Simulation summary

According to HISS, the neutral Y_i defect in Y4AsSe3 in Pm-3m, cubic (32-atom supercell) has a density of states within about 0.4 eV of the Fermi level of 0.377 states/eV per atom.